crystal & symmetry & theory & electron effective mass in the ab plane [m_e] & electron m* (∥ c) [m_e] \\
\hline
tetragonal NaNpS$_2$ & No. 141 & r2SCAN & 0.25 & 1.7 \\